Calculated properties

gas-phase dissociation AlH3(OMe2) → AlH3 + Me2O by r²SCAN-D4//ωB97X-D3(BJ) (remark: not checked against measurements) -> bond strength (BDE, 0 K) 1.00 eV
gas-phase dissociation VO(OiPr) → VO + OiPr by ωB97M-V//ωB97X-D3(BJ) (remark: not checked against measurements) -> bond strength (BDE, 0 K) 4.09 eV
gas-phase dissociation GeMe2(vinyl) → GeMe2 + C2H3 by PBE0-D3(BJ)//ωB97X-D3(BJ) (remark: not checked against measurements; a structure keeps a stray imaginary mode) -> bond strength (BDE, 0 K) 2.52 eV
gas-phase bond fission of GeF(NH2) yielding Ge(NH2) + F by CCSD(T)//ωB97X-D3(BJ) (remark: not checked against measurements) -> bond strength (BDE, 0 K) 5.52 eV
gas-phase dissociation Pd(allyl)F → PdF + allyl by B2GP-PLYP-D3(BJ)//ωB97X-D3(BJ) (remark: not checked against measurements) -> bond strength (BDE, 0 K) 3.08 eV
the gas-phase dissociation RhCl(CO)3 → Rh(CO)3 + Cl by r²SCAN-D4//ωB97X-D3(BJ) (remark: not checked against measurements) -> bond strength (BDE, 0 K) 3.65 eV
gas-phase dissociation TaCl4(NHtBu) → TaCl3(NHtBu) + Cl by ωB97M-V//ωB97X-D3(BJ) (remark: not checked against measurements) -> bond strength (BDE, 0 K) 3.65 eV
gas-phase dissociation Bi(NMe2)3 → Bi(NMe2)2 + NMe2 by r²SCAN-D4//ωB97X-D3(BJ) (remark: not checked against measurements) -> bond strength (BDE, 0 K) 1.72 eV
gas-phase dissociation SiH3(NEtMe) → SiH3 + NEtMe by PBE0-D3(BJ)//ωB97X-D3(BJ) (remark: not checked against measurements) -> bond strength (BDE, 0 K) 3.57 eV
the gas-phase dissociation GaMe2Et → GaMeEt + CH3 by r²SCAN-D4//ωB97X-D3(BJ) (remark: not checked against measurements) -> bond strength (BDE, 0 K) 2.96 eV
gas-phase dissociation Ni(NMe2)2 → Ni(NMe2) + NMe2 by B2GP-PLYP-D3(BJ)//ωB97X-D3(BJ) (remark: not checked against measurements; a ground state's spin is unsure; spin-contaminated; an electronic state is unsure) -> bond strength (BDE, 0 K) 3.30 eV
the gas-phase dissociation Mo(NCMe) → Mo + MeCN, NCMe: acetonitrile by CCSD(T)//ωB97X-D3(BJ) (remark: not checked against measurements) -> bond strength (BDE, 0 K) 0.61 eV
gas-phase dissociation ZnMe(OH) → ZnMe + OH by CCSD(T)//ωB97X-D3(BJ) (remark: not checked against measurements) -> bond strength (BDE, 0 K) 4.51 eV
gas-phase dissociation MoCl3(PMe3) → MoCl2(PMe3) + Cl by ωB97M-V//ωB97X-D3(BJ) (remark: not checked against measurements; a ground state's spin is unsure) -> bond strength (BDE, 0 K) 3.60 eV
gas-phase dissociation Se(iPr)Cl → Se(iPr) + Cl by ωB97M-V//ωB97X-D3(BJ) (remark: not checked against measurements) -> bond strength (BDE, 0 K) 2.71 eV
gas-phase bond fission of B2Cl4 yielding BCl2BCl + Cl, parent molecule: diboron tetrachloride by r²SCAN-D4//ωB97X-D3(BJ) (remark: not checked against measurements) -> bond strength (BDE, 0 K) 4.59 eV
gas-phase bond fission of IrH2F yielding IrH2 + F by B2GP-PLYP-D3(BJ)//ωB97X-D3(BJ) (remark: not checked against measurements) -> bond strength (BDE, 0 K) 3.98 eV
gas-phase bond fission of SiFClBr2 yielding SiClBr2 + F by r²SCAN-D4//ωB97X-D3(BJ) (remark: not checked against measurements) -> bond strength (BDE, 0 K) 6.29 eV
gas-phase bond fission of CoH2Cl yielding CoH2 + Cl by PBE0-D3(BJ)//ωB97X-D3(BJ) (remark: not checked against measurements; a ground state's spin is unsure; a species has a lower, rearranged form) -> bond strength (BDE, 0 K) 2.12 eV
gas-phase bond fission of CF3CH2 yielding CF3CH + H, parent molecule: 2,2,2-trifluoroethyl radical by r²SCAN-D4//ωB97X-D3(BJ) (remark: not checked against measurements) -> bond strength (BDE, 0 K) 4.67 eV
gas-phase bond fission of NHCl2 yielding NCl2 + H by CCSD(T)//ωB97X-D3(BJ) (remark: not checked against measurements) -> bond strength (BDE, 0 K) 3.37 eV
gas-phase dissociation Ag(Me-amd) → Ag + Me-amd, Me-amd: N,N'-dimethylacetamidinato by r²SCAN-D4//ωB97X-D3(BJ) (remark: not checked against measurements) -> bond strength (BDE, 0 K) 1.78 eV
gas-phase bond fission of TiCl(NH3) yielding Ti(NH3) + Cl by ωB97M-V//ωB97X-D3(BJ) (remark: not checked against measurements; a ground state's spin is unsure) -> bond strength (BDE, 0 K) 4.74 eV
gas-phase bond fission of GeOF yielding GeF + O by CCSD(T)//ωB97X-D3(BJ) (remark: not checked against measurements) -> bond strength (BDE, 0 K) 4.03 eV